{"compound": "Ca1 Mg11 Pd1", "space_group": "C2/m", "system": "cadmium substitutional on magnesium (next to 10 Mg), 9.09% Cd", "method": "AM05", "density of states N(E) averaged over approximately E_F ± 0.4 eV [states/eV per atom]": 0.463}
{"compound": "Rh1 Sc3", "space_group": "Pnma", "system": "(010) face, 12.6 Å film", "method": "HSE06", "density of states N(E) averaged over approximately E_F ± 0.2 eV [states/eV per atom]": 0.797}
{"compound": "BiSb7O14", "space_group": "P1", "method": "r2SCAN", "ΔH_f [eV atom⁻¹]": -1.48}
{"compound": "Co1 Ga2 Sc4 Zn1", "space_group": "R-3m", "method": "LDA", "density of states N(E) averaged over approximately E_F ± 0.4 eV [states/eV per atom]": 0.662, "degree of spin polarisation around E_F [%]": 1.13, "largest local magnetic moment (spin contribution) [Bohr magnetons]": 0.484}